DFT results

ordered RbLiSe₀.₅Te₀.₅ (P4mm, tetragonal) by WC → calculated minimum direct band gap 2.282 eV
Pb₆CdTe₇ (I4/mmm, tetragonal) by r2SCAN+rVV10 → mean atomic volume 33.3 Å3/atom
CoAlGe (P4/nmm, tetragonal) by DFT (r2SCAN) → magnetic moment per atom 0.19 μ_B/atom
IrGe2 (Pnnm) by r2SCAN+rVV10 → E_form -0.23 eV/atom
Al₂WO₆ (P3̄1m, trigonal), at 5 GPa by DFT (PBEsol) → mean atomic volume 9.2 Å3/atom
tin monotelluride (Cmc2₁, orthorhombic) by M06-SX → calculated band gap 0.73 eV [measured: SnTe (Fm-3m): band gap = 0.18 eV]
B₂NP (P3m1, trigonal), +1% biaxial strain in the (10-10) plane by HSEsol → calculated band gap 0.82 eV
BaInGa₃ (I4̄m2, tetragonal) by vdW-DF2 → calculated band gap 0.00 eV
ZrMo₂CN₂ (Imm2, orthorhombic) by SOGGA → mean atomic volume 10.7 Å3/atom
AgCuIn₂Te₄ (I4̄2m, tetragonal) by PBEsol+D3 (remark: doubtful: it includes the strain energy of another functional's geometry) → E_form -0.19 eV/atom
ordered Ti₀.₅Hf₀.₅O₂ (I4₁/a, tetragonal) by DD-r2SCANH → calculated minimum direct band gap 5.693 eV
Hf₄RhIn (P4/mmm, tetragonal) by r2SCAN+SOC → density of states within about 0.2 eV of the Fermi energy 0.607 states/eV per atom
CrRu₂Zn (Fm3̄m, cubic), at 10 GPa by DFT (PBEsol) → lowest Γ-point phonon frequency excluding acoustic modes (imaginary reported as negative) 69.31 1/cm
WRh₄ (I4/mmm, tetragonal) by DFT (PBEsol) → lowest Γ-point phonon frequency excluding acoustic modes (imaginary reported as negative) 98.39 1/cm
Sr6SiGeO2 (Imm2), at 2 GPa by SevenNet-l3i5 (machine-learned potential) (remark: without LO-TO splitting) → ω_max(Γ) 293 1/cm
BeZnCd₂S₄ (P4̄2m, tetragonal) by TASK → orientationally averaged effective hole mass (harmonic average) 0.539 m_e